{"compound": "HF-mediated Ga–N bond scission in aqueous [Ga(OH)3–NH2]⁻ (cluster model for GaN in alkaline media)", "system": "3 additional explicit water molecules, 1 M etchant, pathway in which the metal first binds the incoming group", "method": "PBE0-D3(BJ)/SMD//B3LYP-D4", "remark": "this method missed its lab check; the change with temperature is unreliable; the metal has fewer neighbors than in many solids, so may react far more easily than its film; the metal may hold too few waters; ωB97M-V's barriers on metals are below measured ones", "log10 of the Eyring rate per bond in s⁻¹ (80 °C, 1 mol/L of etchant)": 10.4}
{"compound": "F_i in a-InGaZnO4", "system": "site of a twofold-coordinated fluoride anion at charge -1, F–Ga and F–In distances of 1.88 and 2.39 Å respectively, Fermi energy at the conduction band edge, with respect to ½F2", "method": "DD-PBE0", "remark": "a learned potential made the glass; not checked against measurements; one site in one model; includes a lasting rearrangement of the glass", "formation energy (charge -1) [eV]": -3.75}
{"compound": "aqueous etch step in which water breaks the Si-H bond of SiH(SiH3)2-H (cluster model for silicon) with the aid of HF", "system": "associative attack at 1 molar etchant, with 3 more water molecules included explicitly", "method": "ωB97M-V/SMD//B3LYP-D4", "remark": "this method missed its lab check", "Gibbs energy barrier at 25 °C (largest rise from the reactants or any minimum reached first) [kJ/mol]": 134.3, "log10 of the Eyring rate per bond in s⁻¹ (25 °C, 1 mol/L of etchant)": -10.7, "log10 of the second-order Eyring rate constant per bond in L mol⁻¹ s⁻¹ (25 °C, dilute limit)": -10.7}
{"compound": "an isolated pair of neutral Sr and Pb atoms", "system": "lowest electronic state found, head-on collision, by centre-of-mass energy", "method": "scalar-relativistic Hartree-Fock", "remark": "not checked against measurements", "distance of closest approach (at 300 eV) [Å]": 0.992, "distance of closest approach (at 1000 eV) [Å]": 0.735, "distance of closest approach (at 3000 eV) [Å]": 0.532}
{"compound": "Si(110), with one H on each top Si atom, after replacing 2.4 H per nm² by F", "system": "1.25 nm² cell", "method": "r2SCAN+rVV10", "remark": "from a provisional projection", "mean F-Si ICOHP (added F bonded to 1 Si) [eV]": -7.87, "mean F-Si bond order ICOBI (added F bonded to 1 Si)": 0.64}
{"compound": "oxygen vacancy in amorphous mixed In–Zn oxide, metal ratio In:Zn = 1:1", "method": "HISS", "remark": "a learned potential made the glass; leaves out levels buried in the valence band; some of its traps are shallow in r2SCAN, and may ionise in a larger cell", "standard deviation over sites of the filled Kohn-Sham defect level (charge 0) [eV]": 0.47}
{"compound": "interstitial H at the coincidence interface of Pnma NiSi(010) with two sheets of graphene", "system": "one solute atom per 1.13 nm², matched at 4:21 surface cells, rotated by 12.6°, graphene strained by 2.4% and 1%", "method": "r2SCAN+rVV10", "remark": "not checked against measurements; an idealized interface, with no sites tried inside the graphene", "free-surface segregation energy from an interstitial site in bulk NiSi (negative if bound) (solute on the graphene fracture surface) [eV]": 0.36}
{"compound": "Sr in place of Hf at the 180° domain wall on (100) in polar orthorhombic (Pca21) HfO2", "system": "with the tetragonal pattern kept and the polar layers in register, charge -2, defect at (0, 0, 0) of the non-polar parent's cell, one defect per 51 Å² of wall", "method": "HSE06 on r2SCAN+rVV10 geometries", "remark": "not checked against measurements; uncorrected for its images' field, which can attract the wall", "size of its energy difference between the two domains [eV]": 0.007}
{"compound": "oxygen vacancy in amorphous In–Ga–Zn–O (In:Ga:Zn = 2:1:3)", "system": "N = 162 atoms, sample 5, EF − E_CBM = 0, with respect to ½O2", "method": "HSE06", "remark": "a learned potential made the glass; not checked against measurements", "formation energy at the most stable site (charge +2) [eV]": 1.75, "formation energy at the most stable site (charge 0) [eV]": 2.33}
{"compound": "intermediate that forms as the HF2⁻ ion splits the Si–O bond of an aqueous Si(OH)3-OSi(OH)3 cluster used to model SiO2", "system": "4 further explicit waters, etchant at 1 mol/L, associative path; at this point: adduct", "method": "B3LYP-D4/C-PCM", "Si-O distance (bond to the leaving group) [Å]": 1.648, "Si-F distance (new bond) [Å]": 1.761, "angle between the new bond and the bond to the leaving group [degrees]": 92}
{"compound": "Ru(acac)2(CO)2 adsorbed on Ru(0001)", "system": "acac: acetylacetonate", "method": "rev-vdW-DF2", "zero-point energy change on adsorption [eV]": -0.13, "net Bader charge on the adsorbate [e]": -0.93, "work function change on adsorption (one adsorbate per 1.59 nm²) [eV]": -1.24, "highest harmonic wavenumber of the adsorbate [cm-1]": 3111}
{"compound": "the gas-phase reaction InH2(NEt2) → InH3 + EtN=CHMe", "method": "PBE0-D3(BJ)", "magnitude of the transition state's imaginary frequency [cm-1]": 777, "C-H distance in the transition state (breaking bond) [Å]": 1.663, "In-N distance in the transition state (breaking bond) [Å]": 2.278, "In-H distance in the transition state (forming bond) [Å]": 1.896}
{"compound": "hexagonal La2O3", "space_group": "P-3m1", "system": "vacancy of O next to a vacancy of O, charge -3, spin 3/2, on the O site with 4 La at a mean 2.39 Å and the O site with 4 La at a mean 2.39 Å, about C2h symmetry, nucleus: O with 4 La at 2.34 to 2.44 Å, 4.65 Å from the atom with the most spin, mean of 4 alike", "method": "DD-PBE0 on HSE06 geometries", "remark": "the ground state is unsure; the sign means little, as η is near 1", "quadrupole coupling eQVzz/h of ¹⁷O [MHz]": -0.55}
{"compound": "monoclinic hafnia", "space_group": "P2_1/c", "system": "H_i–V_O, lowest formation energy configuration for each q", "method": "HSE06", "remark": "the supercell may bias an open shell's anisotropy; not checked against measurements", "change in formation energy at a hydrostatic volume change of -1.5% (charge -2, Fermi level at the valence band top) [meV]": 69, "change in formation energy at a hydrostatic volume change of +1.5% (charge -2, Fermi level at the valence band top) [meV]": -30, "change in formation energy at -2% biaxial strain in the (001) plane (charge -2, Fermi level at the valence band top) [meV]": 330, "change in formation energy at +2% biaxial strain in the (001) plane (charge -2, Fermi level at the valence band top) [meV]": -283, "change in formation energy at -1% strain under uniaxial stress along [100] (charge -2, Fermi level at the valence band top) [meV]": 108, "change in formation energy at +1% strain under uniaxial stress along [100] (charge -2, Fermi level at the valence band top) [meV]": -103}
{"compound": "gas-phase reaction BMe2(Me-amd) → BMe2 + Me-amd", "system": "Me-amd: N,N'-dimethylacetamidinato", "method": "a collision-limit estimate on CCSD(T)//PBE0-D3(BJ)", "remark": "not checked against measurements; the program warned about an electronic state", "log10 of an upper bound on the high-pressure rate constant in s⁻¹ (200 °C)": -36.9, "log10 of an upper bound on the high-pressure rate constant in s⁻¹ (300 °C)": -26.9, "log10 of an upper bound on the high-pressure rate constant in s⁻¹ (400 °C)": -19.9}
{"compound": "niobium nitride", "space_group": "P-6m2", "system": "Al_N center", "method": "optB86b-vdW on r2SCAN geometries", "remark": "not checked against measurements", "solution energy (against bulk Al and N2) [eV]": 8.72}